Computed values

Within HSEsol+SOC, BaCaGa (P4/nmm) is found to have a calculated E_gap of 0.00 eV.